We ran r2SCAN+U on tetragonal LiMn2F6 (P42nm, tetragonal) and found that its theoretical least direct gap is 1.08 eV.